DFT results

BEEF-vdW predicts that a neutral Zn-on-Zr antisite in Zr2Zn3Al3 [Pmmm] (32-atom cell, from the pure elements) (remark: doubtful: it includes the strain energy of another functional's geometry) has a formation energy of 2.91 eV.
r2SCAN+D3(BJ) predicts that a neutral In-on-Mg antisite in Mg2HfIn [P4/mmm] (32-atom cell, from the pure elements) (remark: doubtful: it includes the strain energy of another functional's geometry) has a formation energy of -0.53 eV.
HSE06 predicts that a neutral Fe-on-Cu antisite in FePt6Cu [Fm-3m] (32-atom cell, from the pure elements) (remark: not the ground state; doubtful: it includes the strain energy of another functional's geometry) has a formation energy of -1.50 eV.
HSE06 gives the MgLaCuZn(110) surface [F$\bar{4}$3m] (12.2 Å film) a theoretical band gap of 0.00 eV.
HSE06 gives the (100) surface of Sr4CaS5 [I4/mmm] (6.3 Å film) a theoretical band gap of 2.16 eV.
optPBE-vdW predicts that the (001) surface of ScTiSi [P4/nmm] (21.5 Å film) has a surface energy of 1.12 J/m2.
r²SCAN gives a neutral Cu-on-Hf antisite in HfCu4Al [F-43m] (48-atom cell, from the pure elements) (remark: doubtful) a formation energy of 0.37 eV.
WC predicts that calcium-site zirconium in CaAgZn$_{4}$ [F$\bar{4}$3m] (1 in 4) (remark: doubtful: it includes the strain energy of another functional's geometry) has a substitution energy of 0.42 eV.
HSE06 predicts that the Sc$_{2}$CuGa$_{2}$(100) surface [P4/mbm] (9.7 Å film) (remark: doubtful: it includes the strain energy of another functional's geometry) has a surface energy of 1.62 J/m2.
PET-OMat-S (machine-learned potential) gives the MgLaPd$_{2}$Zn(100) surface [I$\bar{4}$m2] (6.0 Å film) a surface energy of 0.94 J/m2.
MACE-MPA-0 (machine-learned potential) gives TaRh$_{2}$ [I4$_{1}$/amd] a volume of 15.2 Å³/atom.
LDA gives a neutral titanium vacancy (next to 4 Al and 8 Ti) in Ti$_{4}$CuAl [P4/mmm] (24-atom cell) a density of states within about 0.4 eV of the Fermi level of 0.983 states/eV per atom.
r²SCAN gives nickel-site platinum in Ru$_{3}$NiAl$_{4}$ [I4/mmm] (1 in 4) a density of states within about 0.4 eV of the Fermi level of 0.410 states/eV per atom.
r²SCAN predicts that Au substituting for Pt (next to 8 Co and 4 Pt) in Co4Pt5 [I4/mmm] (1 in 15) (remark: doubtful) has a net spin moment of the cell of 29.25 μB.
rSCAN gives the SnGe$_{3}$Se$_{3}$Te(010) surface [Cm] (10.1 Å film) an ionization energy of 5.03 eV.
MACE-MPA-0 (machine-learned potential) predicts that Ta5Ni8 [R-3m] has an elastic constant C44 of 49.19 GPa, a Poisson's ratio (Hill average) of 0.336, a longitudinal speed of sound in a polycrystal of 4.747 km/s, a transverse speed of sound in a polycrystal of 2.360 km/s and an elastic Debye temperature of 330.0 K.